{"formula": "hexagonal Sc6RuTe2", "sg": "#189", "case": "uniaxial strain ∥ [1-100]: -2.25%, transverse dimensions constant", "xc": "MS-PBEl", "calculated energy gap [eV]": 0.00}